Calculated properties

| compound | space group | system | functional | calculated energy band gap [eV] | experimental value |
|---|---|---|---|---|---|
| HfZr$_{2}$SnS$_{8}$ | C2/m | in the HfTi$_{2}$SnS$_{8}$ lattice | GGA-PBE | 0.00 | - |
| Sb$_{4}$SeTe$_{5}$ | - | two-dimensional crystal, +0.5% equibiaxial in-plane strain | GLLB-SC | 0.97 | - |
| GeSnO$_{4}$ | F$\bar{4}$3m | - | PBE0 | 4.64 | - |
| rock-salt NaF | Fm-3m | - | GW (G0W0@PBE) | 10.41 | band gap 11.9 eV |
| Cs2Ag2SiGeO6 | C2 | - | r²SCAN | 2.00 | - |
| Au1 Ca1 La1 Si3 | Amm2 | (001) biaxial strain, ε = -2.25% | TPSS | 0.00 | - |
| rutile hafnium(IV) oxide | P4$_{2}$/mnm | - | GW (G0W0@PBE) | 5.81 | HfO2 (phase not stated): band gap 5.68 eV |
| AuCo$_{4}$GaS$_{8}$ | F$\bar{4}$3m | P = 8 GPa | B3LYP | 2.00 | - |
| AlTaO4 | P-1 | P-1 order with 71% unlike pairs | GGA-PBE | 4.12 | - |
| CaPbTi$_{2}$O$_{6}$ | P4/mmm | in the SrPbTi$_{2}$O$_{6}$ lattice | AM05 | 1.83 | - |
| Zn$_{4}$S$_{3}$Se | Pm | - | HSEsol | 2.88 | - |
| TlTi$_{5}$S$_{8}$ | C2/m | biaxial ε$_{∥}$ = -1.2%, (001) plane | optB88-vdW | 0.00 | - |